{"formula": "RbRuSe2", "sg": "C2/c, #15", "xc": "DFT-r2SCAN", "maximum local moment m_max [Bohr magnetons]": 1.11, "magnetisation μ0M [T]": 0.00, "FM stabilisation energy against the most favourable competing order [meV per magnetic atom]": -46}